PBE run on Hf₃S₅Te, 2D form, biaxial in-plane strain ε = +6% finished: calculated band gap = 1.51 eV